AlCuAu2Te4 (I-42m, No. 121), tin substituting for copper (Sn_Cu), 1 out of 4 / PBEsol / electronic DOS in a window of about ±0.4 eV centered on the Fermi energy: 0.449 states/eV per atom
PdCoAs6 (C2/m, No. 12), neutral oxygen interstitial (O_i), cell size N_atoms = 32 / AM05 (remark: doubtful) / electronic DOS in a window of about ±0.4 eV centered on the Fermi energy: 0.366 states/eV per atom
Sn3Ag4Ca2Ge (Amm2, No. 38) / PBEsol / electronic DOS in a window of about ±0.4 eV centered on the Fermi energy: 0.350 states/eV per atom / ΔE_mix vs. I4/mmm CaAg2Ge2 and I4/mmm CaAg2Sn2: 3.386 meV/atom
NaCd4As3 (R-3m), Bi substituting for Cd (4-fold site), 1 in 16 / r2SCAN-L / electronic DOS in a window of about ±0.4 eV centered on the Fermi energy: 0.150 states/eV per atom
ordered Hf0.25Zr0.75P (P3m1, No. 156), neutral zirconium-site vacancy (V_Zr) (site 3 of 3), cell size N_atoms = 32 / PBEsol / electronic DOS in a window of about ±0.4 eV centered on the Fermi energy: 0.352 states/eV per atom
CdI2-type zirconium ditelluride, calcium substituting for zirconium (Ca_Zr), 1 out of 9 / r2SCAN+rVV10 (remark: doubtful) / electronic DOS in a window of about ±0.4 eV centered on the Fermi energy: 0.257 states/eV per atom
ZnNiCoTi (F-43m, No. 216), neutral zinc on the titanium site (Zn_Ti), cell size N_atoms = 32 / MS-PBEl / electronic DOS in a window of about ±0.4 eV centered on the Fermi energy: 0.695 states/eV per atom
MnSr2O3F (P4/nmm, No. 129) / MS-B86bl (remark: not the ground state) / electronic DOS in a window of about ±0.4 eV centered on the Fermi energy: 0.134 states/eV per atom / spin polarization near EF: 99.99 % / maximum local spin moment: 3.577 Bohr magnetons
RhSb3Se3S5 (Cm) / r2SCAN+D3(BJ) / electronic DOS in a window of about ±0.4 eV centered on the Fermi energy: 0.380 states/eV per atom / ΔE_mix vs. R-3m RhSb3S8 and R-3m RhSb3Se8: 5.365 meV/atom
ordered Ta1.75Nb0.25N (P3m1, No. 156) / r2SCAN+SOC / electronic DOS in a window of about ±0.4 eV centered on the Fermi energy: 0.416 states/eV per atom
Zn2Pd8Sb (C2/m, No. 12) / vdW-DF-cx / electronic DOS in a window of about ±0.4 eV centered on the Fermi energy: 0.461 states/eV per atom
SrPdZnGa (R3m), neutral Pd-on-Ga antisite, 32-atom cell / r2SCAN+SOC / electronic DOS in a window of about ±0.4 eV centered on the Fermi energy: 0.436 states/eV per atom